Computed values

B6P3BiSb2 in P3m1 | r2SCAN meta-GGA | formation enthalpy 0.20 eV/atom